DFT results

Calculations on nitrogen-site carbon in zinc-blende BN (optimal growth conditions for forming the defect) with r²SCAN with HSE06 band edges (remark: further charges may be stable) yield a formation energy (charge +2, Fermi level at VBM) of 3.21 eV, a formation energy (charge +1, Fermi level at VBM) of 2.52 eV, a formation energy (charge 0, Fermi level at VBM) of 2.31 eV and a formation energy (charge -1, Fermi level at VBM) of 3.63 eV.